DFT results

We ran DFT-r2SCAN on Ni3Cu2Al (space group P-3m1) and found that its magnetisation is 0.097 T and its spin polarisation at Fermi level is -52 %. When Ni12ZnSb3 (space group P4/mmm) is calculated with DFT-r2SCAN, the magnetisation is 0.055 T and the spin polarisation at Fermi level is -27 %.